[TM] Cd₂Se₄SnZn (space group P1): computed E_g^dir = 1.428 eV
[N12-SX] In₃S₄ (space group Cmmm): computed VBM–CBM gap = 0.00 eV